Computed values

According to r2SCAN, Sr2RhPt3Ga4 (P-4m2) has a shortest Pt–Ga bond length of 2.51 Å, a shortest Rh–Ga bond length of 2.51 Å and a shortest Sr–Ga bond length of 3.31 Å. According to r2SCAN+rVV10, Sr5RhCl5 (C2/m) has a shortest Sr–Rh bond length of 2.75 Å and a shortest Sr–Cl bond length of 3.00 Å. At the r2SCAN+rVV10 level, Ba2PtBi2 (C2/m) shows a shortest Pt–Bi bond length of 2.76 Å and a shortest Ba–Bi bond length of 3.46 Å. At the r2SCAN level, BaCaGdSbO6 (C2/c) shows a shortest Sb–O bond length of 1.97 Å, a shortest Gd–O bond length of 2.23 Å, a shortest Ca–O bond length of 2.41 Å and a shortest Ba–O bond length of 2.71 Å. According to r2SCAN, Cs2Hg3F8 (C2/m) has a shortest Hg–F bond length of 2.28 Å and a shortest Cs–F bond length of 2.91 Å. According to r2SCAN, K2TcBr2F4 (C2/m) has a shortest Tc–F bond length of 1.94 Å, a shortest Tc–Br bond length of 2.53 Å and a shortest K–F bond length of 2.72 Å. At the r2SCAN level, CsNH2 (P1) shows a shortest N–H bond length of 1.02 Å and a shortest Cs–N bond length of 2.99 Å. At the r2SCAN level, YAg(SeO4)2 (R-3) shows a shortest Se–O bond length of 1.61 Å, a shortest Y–O bond length of 2.27 Å and a shortest Ag–O bond length of 2.92 Å. According to r2SCAN+rVV10, TiAt2Br (Amm2) has a shortest Ti–Br bond length of 2.54 Å and a shortest Ti–At bond length of 2.82 Å. At the r2SCAN level, CaMo2Ge2C (P4/mmm) shows a shortest Mo–C bond length of 2.10 Å, a shortest Ge–Ge bond length of 2.46 Å and a shortest Ca–C bond length of 2.83 Å. According to r2SCAN, Sc2Mg2Zn (I4/mmm) has a shortest Sc–Zn bond length of 2.87 Å and a shortest Mg–Mg bond length of 3.06 Å. At the r2SCAN level, Li5TcN4 (Pmmn) shows a shortest Tc–N bond length of 1.80 Å and a shortest Li–N bond length of 2.04 Å. At the r2SCAN level, Y3Pt2Zn4 (C2/m) shows a shortest Zn–Zn bond length of 2.49 Å, a shortest Pt–Zn bond length of 2.57 Å and a shortest Y–Pt bond length of 2.97 Å. At the r2SCAN+rVV10 level, Zn3AsIBr2 (Pm) shows a shortest Zn–As bond length of 2.35 Å, a shortest Zn–Br bond length of 2.43 Å and a shortest Zn–I bond length of 2.71 Å. According to r2SCAN+U, RbCe(CO3)2 (C2/c) has a shortest C–O bond length of 1.27 Å, a shortest Ce–O bond length of 2.41 Å and a shortest Rb–O bond length of 2.92 Å. According to r2SCAN, Ca2Rh3Cu (R-3m) has a shortest Rh–Cu bond length of 2.61 Å and a shortest Ca–Rh bond length of 3.07 Å. At the r2SCAN level, LiTlRhF6 (Cmm2) shows a shortest Li–F bond length of 1.86 Å, a shortest Rh–F bond length of 1.95 Å and a shortest Tl–F bond length of 2.19 Å. At the r2SCAN level, Pd4In3Ga (R3) shows a shortest Pd–Ga bond length of 2.54 Å and a shortest Pd–In bond length of 2.72 Å. At the r2SCAN level, BaIrSn (P21/c) shows a shortest Ir–Sn bond length of 2.56 Å and a shortest Ba–Ir bond length of 3.08 Å. At the r2SCAN level, CaSbAsO6 (P-31c) shows a shortest As–O bond length of 1.85 Å, a shortest Sb–O bond length of 1.99 Å and a shortest Ca–O bond length of 2.39 Å. According to r2SCAN+rVV10, Mg2Al2Po5 (P-3m1) has a shortest Al–Po bond length of 2.62 Å and a shortest Mg–Po bond length of 2.94 Å. According to r2SCAN, K2NaIrO4 (I-4) has a shortest Ir–O bond length of 1.85 Å, a shortest Na–O bond length of 2.42 Å and a shortest K–O bond length of 2.61 Å. According to r2SCAN+rVV10, C16H12BrMnN2O3S (P-1) has a shortest H–C bond length of 1.08 Å, a shortest C–O bond length of 1.15 Å, a shortest N–C bond length of 1.29 Å, a shortest C–C bond length of 1.39 Å, a shortest C–S bond length of 1.76 Å and a shortest Mn–C bond length of 1.77 Å. According to r2SCAN, Zr6PtP2 (P-62m) has a shortest Zr–Pt bond length of 2.67 Å and a shortest Zr–P bond length of 2.77 Å. According to r2SCAN, LuZnPO (R-3m) has a shortest Lu–O bond length of 2.20 Å and a shortest Zn–P bond length of 2.34 Å. According to r2SCAN, BaCa2Ag2In2 (R-3m) has a shortest Ag–In bond length of 2.83 Å, a shortest Ca–In bond length of 3.20 Å and a shortest Ba–Ag bond length of 3.76 Å. At the r2SCAN+rVV10 level, C14H12CoF2O6 (P21/c) shows a shortest H–O bond length of 0.98 Å, a shortest H–C bond length of 1.08 Å, a shortest C–O bond length of 1.25 Å, a shortest C–F bond length of 1.35 Å, a shortest C–C bond length of 1.38 Å and a shortest Co–O bond length of 2.04 Å. At the r2SCAN+rVV10 level, C32H22Cl2N2O4Pd (P-1) shows a shortest H–O bond length of 1.01 Å, a shortest H–C bond length of 1.08 Å, a shortest C–O bond length of 1.23 Å, a shortest N–C bond length of 1.33 Å, a shortest C–C bond length of 1.37 Å and a shortest N–Pd bond length of 2.03 Å. At the r2SCAN+U+rVV10 level, Cs2CuCdCl6 (I4/mmm) shows a shortest Cu–Cl bond length of 2.31 Å, a shortest Cd–Cl bond length of 2.46 Å and a shortest Cs–Cl bond length of 3.56 Å. At the r2SCAN+U level, Mg14FeCrO16 (Pmmm) shows a shortest Mg–O bond length of 2.01 Å, a shortest Cr–O bond length of 2.07 Å and a shortest Fe–O bond length of 2.08 Å. According to r2SCAN, Yb2MnS4 thiospinel has a shortest Mn–S bond length of 2.43 Å and a shortest Yb–S bond length of 2.70 Å. At the r2SCAN level, Ba9Ga4 (I4/m) shows a shortest Ba–Ga bond length of 3.40 Å.